PBE0 predicts that AlIn3P2Sb2 (Amm2, no. 38) (+1% strain applied along the [100] axis) has a theoretical energy band gap of 1.25 eV.